Calculated properties

PtAuBi2 (P-3m1) was studied in GGA-PBEsol (remark: without LO-TO splitting), where its ω_max(Γ) equals 159 1/cm.
Cd6SnSiNF (F-43m) was studied in PET-MAD-S 1.6 (machine-learned potential) (remark: without LO-TO splitting), where its ω_max(Γ) equals 374 1/cm.
Within LDA, PdPtSi2 (P4mm) (remark: without LO-TO splitting) is found to have an ω_max(Γ) of 379 1/cm.
Within r²SCAN, ScSeS (P-1) (remark: without LO-TO splitting) is found to have an ω_max(Γ) of 306 1/cm.